adsorbate-free Cu(111) surface, ordered monolayer of the thiol C11H22S (R-SH → RS* + ½ H2, R = undec-10-enyl), coverage 5.21 molecules nm⁻², 2 per surface cell by rev-vdW-DF2 (remark: this kind of calculation missed its lab check; without the metal adatoms that real thiolates bind) => film thickness from the topmost atom of the uncoated substrate to the topmost atom of the monolayer, ignoring hydrogen 13.7 Å
the gas-phase reaction SeH(OtBu) → Se + tBuOH by r2SCAN-D4//PBE0-D3(BJ) (remark: not checked against measurements; the products need a change of spin) => ΔH‡_298K for a single step 153.5 kJ mol⁻¹